Compound & Symmetry & Functional & Remark & Total magnetic moment per atom [Bohr magnetons per atom] \\
\hline
GeSc$_{4}$Te$_{4}$ & I4/m & r²SCAN & the magnetic order is undecided & 0.03 \\
BaCuSn$_{2}$ & Cmcm & PBEsol & - & 0.00 \\
Cu3TeS2 & C2/m & HSE06 & - & 0.09 \\
hexagonal Laves phase Be$_{2}$V & - & r²SCAN & the magnetic order is undecided & 0.00 \\
fluorite-type F$_{2}$Yb & - & r²SCAN & - & 0.00 \\
CePdHg & P-62m & r²SCAN & the magnetic order is undecided & 0.39 \\
TaVW & Imma & r2SCAN+rVV10 & - & 0.00 \\
Sr2CrTaO6 & Fm-3m & r²SCAN & - & 0.00 \\
CuF$_{6}$Sr$_{2}$ & Cmce & r2SCAN+U & the magnetic order is undecided & 0.11 \\
K$_{2}$O$_{6}$Si$_{2}$Zn & C222$_{1}$ & r2SCAN+rVV10 & - & 0.00 \\
P$_{4}$SiSr$_{4}$ & P$\bar{4}$3n & r2SCAN+rVV10 & - & 0.00 \\
L10 NiZn & - & r²SCAN & - & 0.00 \\
Bi$_{24}$O$_{41}$P$_{2}$ & P222 & r²SCAN & - & 0.00 \\
Cu$_{10}$LaY & Pmmm & r²SCAN & - & 0.00 \\
AgK$_{2}$P & Cmcm & r²SCAN & - & 0.00 \\
Hg$_{2}$NOTi$_{4}$ & P$\bar{3}$m1 & r²SCAN & - & 0.00 \\
Al$_{6}$CoCu$_{3}$ & P3m1 & r²SCAN & - & 0.00 \\
HfSe$_{4}$Ta & C2/m & r²SCAN & - & 0.00 \\
orthorhombic perovskite GaO$_{3}$Pr & - & r2SCAN+rVV10 & 4f moments left out & 0.00 \\
Al$_{2}$PrSi$_{2}$ & P$\bar{3}$m1 & r²SCAN & 4f moments left out & 0.00 \\
MoO$_{4}$Tm & I4$_{1}$/amd & r²SCAN & 4f moments left out & 0.00 \\
Zn8TeSe7 & F-43m & HSE06 & - & 0.00 \\
filled β-Mn-type Mo$_{3}$NPt$_{2}$ & - & r²SCAN & - & 0.00 \\
In$_{11}$La$_{4}$Ni$_{6}$Sr & Cmmm & r²SCAN & - & 0.00 \\
Al$_{3}$Mn & P6$_{3}$/mmc & r²SCAN & - & 0.64 \\
MgO$_{8}$Si$_{2}$Sr$_{3}$ & C2/c & r²SCAN & - & 0.00 \\
Ru$_{2}$W & P2$_{1}$/m & r2SCAN+rVV10 & - & 0.00 \\
LiO$_{8}$Ta$_{3}$ & P2$_{1}$/c & r²SCAN & - & 0.00 \\
ClZr & R$\bar{3}$m & optB86b-vdW & - & 0.00 \\
BGe$_{2}$V$_{5}$ & I4/mcm & r²SCAN & - & 0.00 \\
Li$_{2}$Se$_{4}$SiZn & I$\bar{4}$ & r2SCAN+rVV10 & - & 0.00 \\
Li2PdIn & F-43m & r2SCAN+rVV10 & - & 0.00 \\